| Formula | Symmetry | Functional | E_f [eV/atom] |
|---|---|---|---|
| monoclinic Ca2ReN3 (calcium rhenium nitride) | C2/c, monoclinic | r²SCAN | -0.95 |
| KSc(SeO4)2 | C2/m | r²SCAN | -1.65 |